a mean-field microkinetic model on RPBE//rev-vdW-DF2 (worse than guessing on published processes) run on thermal ALD of NiSi on Ni/Si-terminated NiSi(111) from Ni(iPr-amd)2, then SiH2I2, doses: 10 Pa for 2 s then 100 Pa for 10 s, with 5 s purges, iPr-amd: N,N'-diisopropylacetamidinate (remark: this model missed its lab check; growth from the precursor alone may be false; the precursor already loosens a ligand as it lands; the model has no sink for the precursor's carbon, so any that stays limits growth; some by-products' volatility is assumed; no growth of NiSi; that may be false, as this functional puts deposition too far uphill; not yet steady) finished: net Ni growth per cycle (100 °C) = 0.00 atoms/nm², net Si growth per cycle (100 °C) = 0.00 atoms/nm², net Ni growth per cycle (300 °C) = 0.0060 atoms/nm², net Si growth per cycle (300 °C) = 0.0074 atoms/nm², net Ni growth per cycle (400 °C) = 0.00 atoms/nm², net Si growth per cycle (400 °C) = 0.044 atoms/nm²
a mean-field microkinetic model on optB88-vdW//rev-vdW-DF2 (worse than guessing on published processes) run on NiSi₂ film grown by thermal ALD from sequential NiCl₂ and SiH₃Cl exposures, in that order, on Si-terminated NiSi₂(111), doses: 10 Pa for 2 s then 100 Pa for 10 s, with 5 s purges (remark: this model missed its lab check; growth from the precursor alone may be false; some by-products' volatility is assumed; saturation is unsure, as dense layers rebuild the surface; no growth of NiSi2; that may be false, as this functional puts deposition too far uphill) finished: net Ni growth per cycle (100 °C) = 0.10 atoms/nm², net Si growth per cycle (100 °C) = 0.051 atoms/nm²
a mean-field microkinetic model on optB88-vdW//rev-vdW-DF2 (worse than guessing on published processes) run on thermal ALD of Ni₂Si on Ni-terminated δ-Ni₂Si(100) (b < a < c setting) using NiCl₂ followed by SiH₂Cl₂, doses: 10 Pa for 2 s then 100 Pa for 10 s, with 5 s purges (remark: this model missed its lab check; growth from the precursor alone may be false; some by-products' volatility is assumed; saturation is unsure, as dense layers rebuild the surface; self-limited growth, off the film's composition; the amount may depend on the film's assumed reach) finished: net Ni growth per cycle (100 °C) = 13 atoms/nm², net Si growth per cycle (100 °C) = 26 atoms/nm², net Ni growth per cycle (200 °C) = 27 atoms/nm², net Si growth per cycle (200 °C) = 54 atoms/nm²